Simulation summary

Task: estimate the r2SCAN meta-GGA result for ReAl (space group Pm-3m) (in the MnAl lattice).
Answer: bulk modulus 245 GPa